Calculated properties

We ran DFT (r2SCAN) on LaAl2Ge2 (I4/mmm) and found that its Al–Ge nearest-neighbor distance is 2.58 angstrom and its La–Ge nearest-neighbor distance is 3.26 angstrom.
We ran DFT (r2SCAN) on MgNi4Al3 (P4/mmm) and found that its Ni 3d contribution to N(E_F) in states per eV per Ni atom is 0.52 and its Al 3p contribution to N(E_F) in states per eV per Al atom is 0.25.
We ran DFT (r2SCAN) on GdPd (Cmcm) and found that its net spin moment is 3.71 Bohr magnetons per atom.
We ran DFT (r2SCAN) on MgAgAl3 (P-1) and found that its V_zz at the Mg nucleus is -0.29 ×10²¹ V/m², its η_Q(Mg) is 0.54, its Mg quadrupolar coupling constant C_Q (absolute value) is 1.41 MHz and its highest pure quadrupole resonance frequency of magnesium is 0.403 MHz.